Computed values

Q: What does optB88-vdW on rev-vdW-DF2 geometries give for an ordered monolayer of the phosphonic acid C10H6F17O3P (R-PO(OH)2 → RPO3H* + H*, R = 1H,1H,2H,2H-perfluorodecyl, H* on a surface anion) on bare m-HfO₂(001) surface (remark: not checked against measurements; a small difference, which magnifies errors; at one density or more, protons moved, so the layer isn't quite the equation's product; at one density or more, includes a rearrangement of the surface; at one density or more, the reference surface relaxed to a lower form)?
A: The reaction energy ΔEr per molecule inserted into the monolayer (from 1.90 to 2.53 molecules/nm², negative if downhill) is -4.0 eV.